Simulation summary

| Formula | System | Method | Remark | Shortest Cl-Ru distance from the solute [Å] | Shortest Cl-O distance from the solute [Å] | Shortest Cl-Si distance from the solute [Å] | Bader charge of the chlorine solute [e] | Atomic volume of the Cl solute (Voronoi) [Å^3] |
|---|---|---|---|---|---|---|---|---|
| Cl at the Ru(0001)/O-terminated α-quartz SiO₂(0001) coincidence interface | minimum-energy site, areal solute density 1/0.82 nm⁻², commensurate 13:4 surface cells, θ = 13.9°, ε(SiO₂) = -0.9%, -0.9% | DFT-r2SCAN | an idealized interface, with no sites tried inside the SiO2; a lower, rearranged form isn't counted | 2.31 | 2.60 | 2.91 | -0.40 | 16.9 |